{"compound": "the reaction CoCp2(g) + 13/4 Al(C2H5)3(g) → CoAl(s) + 9/4 Al(C2H5)2Cp(g) + 11/8 C2H4(g) + 13/4 C2H6(g)", "method": "ωB97M(2) with measured sublimation enthalpies and rev-vdW-DF2's formation energy of the solid", "remark": "the same calculation in ωB97M-V missed its lab check", "reaction enthalpy at 298 K [eV]": -1.59}
{"compound": "clean Si(001)-(2×1)", "system": "reaction AsH3(g) → AsH2* + H* (dissociative adsorption; AsH2 goes to the Si atom and H to the Ge atom) at the two atoms of one dimer (bare Si and bare Ge), lateral cell area of 2.36 nm²", "method": "rev-vdW-DF2//r2SCAN+rVV10", "remark": "r2SCAN+rVV10 missed its lab check on barriers", "activation barrier from the adsorbed state [eV]": 0.72, "E_TS relative to separated reactants [eV]": -0.19, "reverse activation energy [eV]": 1.60}